[vdW-DF-cx] FeGeO3 (space group Cmcm): electronic density of states near the Fermi level (within about 0.2 eV) = 0.566 states/eV per atom, spin polarisation in the vicinity of the Fermi level = -98.81 %, maximum local spin moment = 3.570 Bohr magnetons